{"formula": "ordered Mg0.5Zn0.5F2", "sg": "Cmmm", "case": "(100)-oriented surface, slab thickness = 13.4 Å", "xc": "GGA-PBE", "surface energy γ [J/m²]": 0.5}
{"formula": "AlCo2Nb", "sg": "P4/mmm", "case": "(110)-oriented surface, slab thickness = 7.9 Å", "xc": "GGA-PBE", "avg. NN distance rNN [Å]": 2.500, "height difference between the highest and lowest nuclei in the film [Å]": 6.222, "shortest interatomic contact [Å]": 2.437}
{"formula": "Al3C3Zn", "sg": "R3m", "xc": "r²SCAN", "remark": "doubtful: it includes the strain energy of another functional's geometry", "formation energy [eV atom⁻¹]": 0.1}
{"formula": "ordered Cd0.75Mg0.25S0.5Se0.5", "sg": "Cmm2", "case": "neutral cadmium vacancy (site 2 of 2), 32-atom supercell, elemental reference states", "xc": "MACE-MPA-0+D3(BJ) (machine-learned potential)", "E_form [eV]": 2.5}
{"formula": "ordered K2.5Na0.5Sb", "sg": "P3m1", "xc": "DFT-LDA", "formation energy [eV atom⁻¹]": -0.4}
{"formula": "ordered Cd0.5Zn0.5S", "sg": "R3m", "case": "(11-20)-oriented surface, slab thickness = 7.9 Å", "xc": "GGA-PBEsol", "CBM depth below vacuum [eV]": 4.1}
{"formula": "TiIrO4", "sg": "Pmmm", "case": "F substituting for O (next to 1 Ir and 2 Ti), 1 in 16", "xc": "SevenNet-l3i5 (machine-learned potential)", "substitution energy E_sub [eV]": -0.8}
{"formula": "GePdPtSi", "sg": "P21/m", "xc": "PET-OMat-S (machine-learned potential)", "wavenumber of the lowest-lying optical phonon at the Brillouin zone centre (negative if imaginary) [1/cm]": 55.05}